DFT results

## zincblende gallium arsenide, Pt in an interstitial position (Pt_{i}), charge 0, atom: As with 4 Ga at 2.43 to 2.63 Å and 1 Pt at 2.51 Å, 2.5 Å from the defect
r²SCAN results
ground-state partial charge on arsenic from Bader analysis: -0.57 e
defect-induced change in the Bader charge on arsenic: 0.10 e

## OH-terminated m-HfO2(001) (7.6 bridging OH nm⁻²), As atom (bonded to 3 H, and to Hf of the surface) of intact adsorbed AsH3, surface concentration Γ = 0.95 nm⁻²
r2SCAN on r2SCAN+rVV10 geometries results
Bader effective charge of arsenic in the ground state: 0.72 e
Bader atomic charge q(As) in the core-hole final state, hole charge counted: 0.55 e
Bader electrons gained by the adsorbate upon core-hole creation (overestimates the charge transfer): 0.17

## CuAu-I ordered In0.5Ga0.5As, H–Zn complex (H_{i}–Zn_{Ga}), In and Ga in alternate (001) planes (the real alloy is mostly random), charge 0, atom: As with 1 Zn at 2.39 Å, 1 Ga at 2.45 Å and 2 In at 2.61 Å, 2.4 Å from the defect
r²SCAN results
ground-state partial charge on arsenic from Bader analysis: -0.71 e
defect-induced change in the Bader charge on arsenic: -0.02 e